Computed values

B2 CoFe (space group Pm-3m) by PBEsol → electronic density of states near the Fermi level (within about 0.2 eV) 0.824 states/eV per atom, spin polarization around the Fermi energy -61.28 %, highest spin moment of any atom 2.723 μB [measured: ordered moment = 3.05 μB (ordered CsCl type, for Fe, approximate)]